Compound & Space group & Theory & Result \\
\hline
WPt3 & I4/mmm & r2SCAN & density of states at the Fermi level with spin-orbit coupling 0.68 per eV per atom; SOC-corrected cohesive energy 5.98 eV/atom \\
Rb2K6Hg3O & C2/m & r2SCAN & density of states at the Fermi level with spin-orbit coupling 0.60 per eV per atom \\
Cs$_{2}$BaOs$_{3}$O$_{12}$ (cesium barium osmium oxide) & R$\bar{3}$m, #166 & r2SCAN & density of states at the Fermi level with spin-orbit coupling 0.12 per eV per atom \\
ZrBi & Cmcm & r2SCAN & density of states at the Fermi level with spin-orbit coupling 0.61 per eV per atom \\
intermetallic CoIr & P2/m, #10 & r2SCAN & density of states at the Fermi level with spin-orbit coupling 1.04 per eV per atom; SOC-corrected cohesive energy 5.46 eV/atom \\
intermetallic Mg$_{16}$IrAl$_{12}$ & R3m, #160 & r2SCAN & density of states at the Fermi level with spin-orbit coupling 0.32 per eV per atom; SOC-corrected cohesive energy 2.71 eV/atom \\
intermetallic Ta$_{6}$WFe$_{5}$ & Cmmm, #65 & r2SCAN & density of states at the Fermi level with spin-orbit coupling 0.69 per eV per atom; SOC-corrected cohesive energy 6.35 eV/atom \\
intermetallic Hf$_{2}$MnCo$_{3}$ & P6$_{3}$/mmc, #194 & r2SCAN & density of states at the Fermi level with spin-orbit coupling 0.80 per eV per atom; SOC-corrected cohesive energy 5.13 eV/atom \\
intermetallic Sr$_{2}$AuIn$_{2}$ & C2/m, #12 & r2SCAN & density of states at the Fermi level with spin-orbit coupling 0.61 per eV per atom \\
intermetallic HfIr$_{2}$Pt & P4/mmm, #123 & r2SCAN & density of states at the Fermi level with spin-orbit coupling 0.40 per eV per atom; SOC-corrected cohesive energy 6.92 eV/atom \\
Ti5Ta5P6 & Amm2 & r2SCAN & density of states at the Fermi level with spin-orbit coupling 0.53 per eV per atom; SOC-corrected cohesive energy 6.06 eV/atom \\
La$_{3}$Rh$_{4}$Bi$_{2}$Sb$_{2}$ (lanthanum rhodium bismuth antimonide) & P$\bar{3}$m1, #164 & r2SCAN & density of states at the Fermi level with spin-orbit coupling 0.52 per eV per atom \\
V12MoSn3 & Pmmm & r2SCAN & density of states at the Fermi level with spin-orbit coupling 1.04 per eV per atom \\
Na$_{2}$CePaTe$_{4}$ (sodium cerium protactinium telluride) & P2/m, #10 & r²SCAN+rVV10 & density of states at the Fermi level with spin-orbit coupling 0.40 per eV per atom \\
CeTe2 & P4/nmm & r²SCAN+rVV10 & density of states at the Fermi level with spin-orbit coupling 0.24 per eV per atom \\
rock-salt lead monoselenide & - & r²SCAN+rVV10 & density of states at the Fermi level with spin-orbit coupling 0.00 per eV per atom \\